Computed values

[MS1] HfRhAs (P-62m, hexagonal) (remark: doubtful: it includes the strain energy of another functional's geometry): formation energy from the elements = -1.00 eV atom⁻¹
[HSE06] MgS (P42/mnm), As substituting for S, 1 in 16: calculated maximum gap around the Fermi energy = 1.905 eV, calculated energy of the lowest unoccupied state relative to the highest occupied state = 1.628 eV, net spin magnetisation per cell = 1 μB, largest atomic spin magnetic moment = 0.351 μB
[r²SCAN] Mg5Zr3Ta (Imm2, orthorhombic): formation energy from the elements = 0.07 eV atom⁻¹
[PBEsol] BaCaTiSe4 (P2_1/m, monoclinic): formation energy from the elements = -1.60 eV atom⁻¹
[HSE06] In6Al3GaP2As8 (C2, monoclinic): average distance from Al to its 4 nearest neighbors = 2.456 Å, average distance from Ga to its 4 nearest neighbors = 2.483 Å
[HSE06] ZnBi2O4 (C2/m, monoclinic), lead replacing bismuth (Pb_Bi), 1 out of 8 (remark: doubtful: the cell's symmetry or starting geometry may have kept it from a lower structure): calculated maximum gap around the Fermi energy = 2.563 eV, calculated energy of the lowest unoccupied state relative to the highest occupied state = 0.000 eV
[r2SCAN+D3(BJ)-ATM] Sn3Se4 (C2/m, monoclinic), (110) surface plane, film thickness 11.5 Å: electron affinity = 4.87 eV
[PBEsol] Ag2Al (C2/c, monoclinic), (100) surface plane, film thickness 10.6 Å: density of states within about 0.2 eV of the Fermi energy = 0.242 states/eV per atom
[r2SCAN+SOC] Nb3Au (Pm-3n, cubic), gallium replacing gold (Ga_Au), 1 out of 8: density of states within about 0.4 eV of the Fermi energy = 1.081 states/eV per atom
[r²SCAN] Ca2MnO4 (dicalcium manganate) (Pbam, orthorhombic), (010) surface plane, film thickness 13.9 Å: specific surface energy = 1.77 J/m2
[HISS] Co3Pt4Ni (I4/mmm, tetragonal), (100) surface plane, film thickness 7.5 Å: electron work function = 4.68 eV
[PBEsol] LaYBi2 (R-3m, rhombohedral), phosphorus replacing bismuth (P_Bi), 1 out of 14: substitution energy = -0.81 eV
[r2SCAN+SOC] Mg2Si (Fm-3m), Pt substituting for Mg, 1 in 16 (remark: doubtful: it includes the strain energy of another functional's geometry): substitution energy = 0.20 eV
[HSE06] Sn7Ge9 (P3m1): calculated energy of the lowest unoccupied state relative to the highest occupied state = 0.044 eV
[PBEsol] YCo2In (Pmma, orthorhombic), (001) surface plane, film thickness 21.2 Å: specific surface energy = 0.91 J/m2
[BLYP] AgSeO3, neutral selenium antisite on the silver site (Se_Ag) in a sheet, 20-atom host supercell: density of states within about 0.4 eV of the Fermi energy = 0.207 states/eV per atom
[PBEsol] Sc4TiIn5 (P4/mmm), (110) surface, 8.8 Å film: density of states within about 0.2 eV of the Fermi energy = 1.043 states/eV per atom, near-EF spin polarization = 1.35 %, largest atomic spin magnetic moment = 0.472 μB
[LDA] AgCu (Cmmm, orthorhombic), (001) surface plane, film thickness 12.4 Å: calculated band gap = 0.00 eV
[rVV10] YAu2Al2 (I4/mmm, tetragonal) (remark: doubtful: it includes the strain energy of another functional's geometry): formation energy from the elements = -0.66 eV atom⁻¹
[HSE06] CaPb2Br6 (C2/m, monoclinic), atomically thin sheet, layer number N = 1: ionization potential = 7.62 eV
[HSE06] Sc5Se8 (C2/m, monoclinic): density of states within about 0.4 eV of the Fermi energy = 0.285 states/eV per atom
[HSE06] Zr2Ni2Si3 (P2_1/m, monoclinic), titanium replacing zirconium (Ti_Zr) (9-fold site), 1 out of 8: substitution energy = 1.09 eV
[SCAN+rVV10] MoSi5C6 (P3m1), neutral Si vacancy (site 4 of 5), 48-atom cell: density of states within about 0.4 eV of the Fermi energy = 0.201 states/eV per atom
[HSE06] RbNa2TaSe4 (I-42m, tetragonal): a-axis lattice constant = 7.569 Å, lattice parameter c = 9.069 Å, density = 4.016 g/cm³, mean distance to the closest neighbouring atom = 2.683 Å, smallest interatomic separation = 2.400 Å